intermetallic CoTi, (110) film, about 8 Å thick / revPBE / density of states within about 0.2 eV of the Fermi level 0.789 states/eV per atom / spin polarisation near the Fermi level 24.66 % / largest spin moment on one atom 0.683 μB
PtCuSn2 (P-3m1), (10-10) surface, 14.1 Å film / RPBE (remark: doubtful: the k-mesh, or the interpolation on it, may be too coarse) / density of states within about 0.2 eV of the Fermi level 0.389 states/eV per atom
tetragonal intermetallic RuIr(110) surface (No. 123), 5.7 Å film / DFT (LDA) / density of states within about 0.2 eV of the Fermi level 1.414 states/eV per atom
rhombohedral iron oxide Fe2O3(10-11) surface (No. 167), 7.8 Å film / DFT (PBEsol) (remark: doubtful: the average over energy may be far from the value at the Fermi level itself, and can even change the other way) / density of states within about 0.2 eV of the Fermi level 0.623 states/eV per atom
monoclinic intermetallic Ni3Al4(001) surface (No. 12), 4.5 Å film / DFT (PBEsol) / density of states within about 0.2 eV of the Fermi level 0.600 states/eV per atom
HfZrN2 (Pmmn), (100) surface, 4.7 Å film / DFT (PBE) / density of states within about 0.2 eV of the Fermi level 0.600 states/eV per atom
Pt, (111) film, about 9 Å thick / rSCAN / density of states within about 0.2 eV of the Fermi level 1.812 states/eV per atom
trigonal Ga2NP (No. 156) / DFT (LDA) / density of states within about 0.2 eV of the Fermi level 0.088 states/eV per atom
tetragonal cobalt boride Co2B(101) surface (No. 140), 6.4 Å film / DFT (LDA) / density of states within about 0.2 eV of the Fermi level 1.297 states/eV per atom / spin polarisation near the Fermi level -57.86 % / largest spin moment on one atom 1.178 μB
Li2CuAlAs2 (R3m) / DFT (PBEsol) / density of states within about 0.2 eV of the Fermi level 0.068 states/eV per atom
γ-TiCu (P4/nmm), (001) surface, 17.8 Å film / DFT (LDA) / density of states within about 0.2 eV of the Fermi level 0.968 states/eV per atom
tetragonal hafnium tantalum carbide HfTaC2(110) surface (No. 123), 9.0 Å film / DFT (PBE) / density of states within about 0.2 eV of the Fermi level 0.209 states/eV per atom